Crystal, Symmetry, Theory, ΔEf [eV per atom]
Be(N3)Br, C2/c, r²SCAN+rVV10, -0.3
lead bismuth oxyiodide, No. 65, hybrid DFT (HSE06), -1.1